First-principles data

Task: estimate the DFT-PBEsol result for the tantalum aluminum boride Ta$_{3}$AlB$_{8}$ (P6/mmm, no. 191) (keeping the Mg$_{3}$AlB$_{8}$ lattice).
Answer: density of states within about 0.4 eV of the Fermi level 0.247 states/eV per atom

Q: What does DFT-PBEsol give for the aluminum cobalt silicide Al$_{3}$Co$_{4}$Si$_{4}$ (I$\bar{4}$3m, no. 217)?
A: The density of states within about 0.4 eV of the Fermi level is 0.399 states/eV per atom.

Task: estimate the SG4 result for the tungsten cobalt nickel silicide WCoNiSi$_{3}$ (Pmm2, no. 25).
Answer: density of states within about 0.4 eV of the Fermi level 0.596 states/eV per atom

Q: What does DFT-HSE06 give for intermetallic YHfTiIr$_{2}$ (F222, no. 22)?
A: The density of states within about 0.4 eV of the Fermi level is 0.679 states/eV per atom, the highest zone-centre vibration of the computed cell is 288.6 cm⁻¹ and the energy of mixing from YTi2Ir2 and YHf2Ir2 in the I4/mmm structure is 26.02 meV/atom.